Experiment gives SiC (hexagonal, P63mc) a mean surface energy of 3 J/m². Calculations on the (100) surface of SiC (space group C2/m) (10.0 Å film) with r2SCAN+D3(BJ) yield a surface energy of 1.6 J/m2.

Calculations on the (11-20) surface of Ga5P4As (space group R3m) (3.9 Å film) with r2SCAN meta-GGA (remark: doubtful: it includes the strain energy of another functional's geometry) yield a surface energy of 0.7 J/m2.

With PBE+D3, we obtain for chalcopyrite CuInSe₂(110) (space group I4̄2d, No. 122) (8.2 Å thick film) (remark: doubtful: it includes the strain energy of another functional's geometry) a surface energy of 0.6 J/m2.

Calculations on the (100) surface of HfTiCSi (space group Pmn21) (4.6 Å film) with r2SCAN meta-GGA (remark: doubtful: it includes the strain energy of another functional's geometry) yield a surface energy of 2.2 J/m2.

With MACE-MPA-0 (machine-learned potential), we obtain for corundum-type Ti₂O₃(101̄1) (space group R3̄c, No. 167) (8.3 Å thick film) a surface energy of 1.2 J/m2.

Calculations on the (010) surface of Nb2AsP (space group Imm2) (6.8 Å film) with DFT (PBE) (remark: doubtful: it includes the strain energy of another functional's geometry) yield a surface energy of 2.4 J/m2.

Calculations on the (100) surface of Hg5Se4Te (space group I-4m2) (8.8 Å film) with SevenNet-0 (machine-learned potential) yield a surface energy of 0.1 J/m2.

With r2SCAN+D3(BJ), we obtain for the (11-20) surface of Cu2InScO4 (space group P-3m1) (8.1 Å film) a surface energy of 1.3 J/m2.

With WC, we obtain for hexagonal GaN(112̄0) (14.3 Å thick film) (remark: doubtful: it includes the strain energy of another functional's geometry) a surface energy of 1.9 J/m2.

Calculations on TiVC₂(101̄0) (space group R3̄m, No. 166) (4.3 Å thick film) with MACE-MPA-0 (machine-learned potential) yield a surface energy of 3.6 J/m2.

Calculations on HgZn₂SeTe₂(112̄0) (space group P3m1, No. 156) (4.3 Å thick film) with DFT (PBE) (remark: doubtful: it includes the strain energy of another functional's geometry) yield a surface energy of 0.2 J/m2.

With PET-OMAD-S (machine-learned potential), we obtain for Ru₂GeSi(100) (space group P2₁, No. 4) (14.3 Å thick film) a surface energy of 2.0 J/m2.

Calculations on rutile HfO₂(001) (8.0 Å thick film) with RPBE (remark: doubtful: it includes the strain energy of another functional's geometry) yield a surface energy of 1.8 J/m2.

Measurements on SiO2 (amorphous) find a mean surface energy of 0.26 J/m² (296 K, total surface energy, anhydrous, heat of solution). With DFT (PBE), we obtain for the (100) face of low cristobalite (SiO₂) (7.6 Å thick film) a surface energy of 0.7 J/m2.

Calculations on YPbPSe(110) (space group P4/mmm, No. 123) (11.8 Å thick film) with PET-OMAD-S (machine-learned potential) yield a surface energy of 0.4 J/m2.

With MACE-MPA-0 (machine-learned potential), we obtain for NiPt(112̄0) (space group P6̄m2, No. 187) (8.2 Å thick film) a surface energy of 1.9 J/m2.

With AM05, we obtain for the (11-20) surface of PdSe (space group P63/mmc) (7.6 Å film) (remark: doubtful: it includes the strain energy of another functional's geometry) a surface energy of 0.5 J/m2.

Calculations on the (100) surface of TiMoGe2Si2 (space group C2) (6.3 Å film) with MACE-MPA-0 (machine-learned potential) yield a surface energy of 1.6 J/m2.

With PET-OMAD-S (machine-learned potential), we obtain for PbFCl-type BaFCl(100) (8.9 Å thick film) a surface energy of 0.4 J/m2.

With DFT (PBEsol), we obtain for CdZnO₂(010) (space group Pmc2₁, No. 26) (18.0 Å thick film) a surface energy of 0.9 J/m2.

Calculations on ZrTiSi₄(110) (space group F222, No. 22) (8.6 Å thick film) with SevenNet-0 (machine-learned potential) yield a surface energy of 1.8 J/m2.

Calculations on RuCoNi(112̄0) (space group P3m1, No. 156) (5.1 Å thick film) with DFT (PBEsol) yield a surface energy of 2.8 J/m2.

As measured, Fe (δ, Im-3m) has a mean surface energy of 2.22 J/m² (high temperature, printed temperature unit doubtful). With r2SCAN meta-GGA, we obtain for alpha-Fe(001) (12.7 Å thick film) (remark: doubtful: it includes the strain energy of another functional's geometry) a surface energy of 2.3 J/m2.

Calculations on the (100) surface of Pd2GeSi (space group Pmn21) (5.2 Å film) with DFT (PBEsol) (remark: doubtful: it includes the strain energy of another functional's geometry) yield a surface energy of 1.4 J/m2.

Calculations on L21 TiCo₂Sn(110) (4.2 Å thick film) with MACE-MPA-0 (machine-learned potential) yield a surface energy of 1.4 J/m2.

Calculations on LiNbO3-type LiTaO₃(112̄0) (7.8 Å thick film) with DFT (PBEsol) (remark: doubtful: it includes the strain energy of another functional's geometry) yield a surface energy of 1.5 J/m2.

Calculations on Ni₂AsBi(112̄0) (space group P6̄m2, No. 187) (5.7 Å thick film) with PBE+rVV10L (remark: doubtful: it includes the strain energy of another functional's geometry) yield a surface energy of 1.1 J/m2.

Calculations on ZrCuSiAs(100) (space group P4/nmm, No. 129) (3.6 Å thick film) with RPBE (remark: doubtful: it includes the strain energy of another functional's geometry) yield a surface energy of 1.2 J/m2.

Calculations on the (001) surface of Ti2NbN3 (space group I4/mmm) (6.4 Å film) with DFT (PBEsol) yield a surface energy of 1.6 J/m2.

Calculations on CdZn₃S₄(010) (space group Amm2, No. 38) (9.3 Å thick film) with PET-MAD-S 1.6 (machine-learned potential) yield a surface energy of 1.4 J/m2.

With SevenNet-l3i5 (machine-learned potential), we obtain for the (101) surface of FeO (space group P42/mmc) (4.9 Å film) (remark: not the ground state) a surface energy of 0.7 J/m2.

Calculations on ZrVP(001) (space group Pnma, No. 62) (7.8 Å thick film) with DFT-LDA (remark: doubtful: it includes the strain energy of another functional's geometry) yield a surface energy of 2.8 J/m2.